First-principles data

ruthenium aluminide [Pm-3m], freestanding [111]-oriented nanowire, 1.56 nm in diameter,, modeled as a periodic Al37Ru37 cell of 74 atoms
functional: PBEsol on rescaled r2SCAN geometries
remark: functionals differ widely on its moments
N(E_F): 1.00 states/(eV atom)

NiAl [Pm-3m], free-standing 0.42 nm diameter [111] nanowire, 6 atoms per repeat, as Al3Ni3
functional: RPBE on rescaled r2SCAN geometries
N(E_F): 0.679 states/(eV atom)